{"formula": "Nb₃HfN₄", "sg": "#221", "xc": "DFT-PBEsol", "density ρ [g/cm^3]": 9.928, "mean distance to the closest neighbouring atom [Å]": 2.206, "cell parameter a [Å]": 4.411, "mean bond length between the Nb site and its 6 nearest neighbours [Å]": 2.206}